amorphous InGaZnO4, In atom (bonded to 5 O; 3.07 Å from the defect) at interstitial H (charge -1; as H on metal; nearest metals In at 1.8 Å, In at 2.0 Å, Ga at 3.0 Å, Ga at 3.0 Å and In at 3.1 Å) by HSE06 on r2SCAN geometries (remark: such values missed their lab check, which had only other elements; a learned potential made the glass; usually not the lowest form at this charge; includes a lasting rearrangement of the glass; the sign means little, as η is near 1) => quadrupole coupling C_Q of ¹¹⁵In -226 MHz